{"compound": "tetragonal PtSi₂Zr₂", "space_group": "#127", "method": "GGA-PBEsol", "single-crystal elastic constant C33 [GPa]": 236.2, "single-crystal elastic constant C44 [GPa]": 121.7, "ν_H": 0.274, "isotropic aggregate V_P [km s⁻¹]": 5.905, "v_t (polycrystal) [km s⁻¹]": 3.294, "Debye temperature derived from elastic moduli [K]": 428.8}
{"compound": "tetragonal AuBr₄K₂", "space_group": "#123", "method": "r²SCAN", "single-crystal elastic constant C33 [GPa]": 21.95, "single-crystal elastic constant C44 [GPa]": 6.11, "ν_H": 0.272, "isotropic aggregate V_P [km s⁻¹]": 2.349, "v_t (polycrystal) [km s⁻¹]": 1.314, "Debye temperature derived from elastic moduli [K]": 134.2}
{"compound": "hexagonal AsHfRh", "space_group": "#189", "method": "GGA-PBEsol", "single-crystal elastic constant C33 [GPa]": 274.9, "single-crystal elastic constant C44 [GPa]": 95.01, "ν_H": 0.340, "isotropic aggregate V_P [km s⁻¹]": 4.841, "v_t (polycrystal) [km s⁻¹]": 2.386, "Debye temperature derived from elastic moduli [K]": 316.8}
{"compound": "Ti3Mo3Ge2Si", "space_group": "P-62m", "method": "GGA-PBEsol", "single-crystal elastic constant C33 [GPa]": 272.2, "single-crystal elastic constant C44 [GPa]": 85.09, "ν_H": 0.313, "isotropic aggregate V_P [km s⁻¹]": 6.328, "v_t (polycrystal) [km s⁻¹]": 3.302, "Debye temperature derived from elastic moduli [K]": 444.8}
{"compound": "tetragonal BMgMnY₂", "space_group": "#123", "method": "HSE06", "single-crystal elastic constant C33 [GPa]": 140.7, "single-crystal elastic constant C44 [GPa]": 47.85, "maximum site-projected spin moment [μB]": 3.756, "ν_H": 0.175, "isotropic aggregate V_P [km s⁻¹]": 5.754, "v_t (polycrystal) [km s⁻¹]": 3.612}
{"compound": "chalcopyrite CdSiAs2", "space_group": "I-42d", "method": "GGA-PBEsol", "single-crystal elastic constant C33 [GPa]": 86.90, "single-crystal elastic constant C44 [GPa]": 43.81, "ν_H": 0.294, "isotropic aggregate V_P [km s⁻¹]": 4.665, "v_t (polycrystal) [km s⁻¹]": 2.520, "Debye temperature derived from elastic moduli [K]": 291.3}
{"compound": "rhombohedral Au₃InSc₄", "space_group": "#166", "method": "GGA-PBEsol", "single-crystal elastic constant C33 [GPa]": 174.7, "single-crystal elastic constant C44 [GPa]": 28.52, "ν_H": 0.352, "isotropic aggregate V_P [km s⁻¹]": 4.000, "v_t (polycrystal) [km s⁻¹]": 1.913, "Debye temperature derived from elastic moduli [K]": 237.8}
{"compound": "tetragonal MgS₃Y₂", "space_group": "#139", "method": "GGA-PBEsol", "single-crystal elastic constant C33 [GPa]": 194.6, "single-crystal elastic constant C44 [GPa]": 38.12, "ν_H": 0.245, "isotropic aggregate V_P [km s⁻¹]": 6.339, "v_t (polycrystal) [km s⁻¹]": 3.682, "Debye temperature derived from elastic moduli [K]": 451.3}
{"compound": "CaZn2Al2", "space_group": "I4/mmm", "method": "r²SCAN", "single-crystal elastic constant C33 [GPa]": 118.1, "single-crystal elastic constant C44 [GPa]": 48.10, "ν_H": 0.230, "isotropic aggregate V_P [km s⁻¹]": 5.737, "v_t (polycrystal) [km s⁻¹]": 3.397, "Debye temperature derived from elastic moduli [K]": 419.9}
{"compound": "tetragonal CaSr₅Zn₄", "space_group": "#123", "method": "GGA-PBEsol", "single-crystal elastic constant C33 [GPa]": 40.58, "single-crystal elastic constant C44 [GPa]": 18.16, "ν_H": 0.233, "isotropic aggregate V_P [km s⁻¹]": 3.384, "v_t (polycrystal) [km s⁻¹]": 1.997, "Debye temperature derived from elastic moduli [K]": 209.0}
{"compound": "tetragonal Bi₂Ca₅O₂", "space_group": "#123", "method": "GGA-PBEsol", "single-crystal elastic constant C33 [GPa]": 104.6, "single-crystal elastic constant C44 [GPa]": 34.62, "highest Γ-point phonon frequency of the simulation cell [cm^-1]": 423.4, "ν_H": 0.241, "isotropic aggregate V_P [km s⁻¹]": 4.442, "v_t (polycrystal) [km s⁻¹]": 2.595}
{"compound": "tetragonal Al₃Ir₂Pt", "space_group": "#123", "method": "GGA-PBEsol", "single-crystal elastic constant C33 [GPa]": 274.7, "single-crystal elastic constant C44 [GPa]": 107.0, "ν_H": 0.309, "isotropic aggregate V_P [km s⁻¹]": 5.211, "v_t (polycrystal) [km s⁻¹]": 2.737, "Debye temperature derived from elastic moduli [K]": 380.4}